Simulation summary

crystal	symmetry	case	functional	calculated largest gap near EF [eV]	calculated gap between the highest occupied and lowest unoccupied levels [eV]	total spin magnetic moment of the cell [Bohr magnetons]	largest local magnetic moment (spin contribution) [Bohr magnetons]
potassium tetrafluoroargentate	I4/mcm, No. 140	O(F), doped with 12.5% oxygen	HSE06	3.520	3.123	1	0.898